Formula & Space group & Case & Method & Average volume per atom [Å³/atom] \\
\hline
Au$_2$SSe$_3$SiSr & P1, #1 & - & OFR2 & 25.3 \\
Heusler AlPd$_2$Zr & Fm-3m, #225 & ε$_{biax}$ = +2% in the (001) plane & r2SCAN & 16.7 \\